V_O defect in amorphous InGaZnO4, 168-atom sample no. 4; DD-PBE0 (remark: a learned potential made the glass; not checked against measurements); macroscopic migration barrier, highest saddle on the easiest long-range path minus deepest-site energy, q = +2 1.53 eV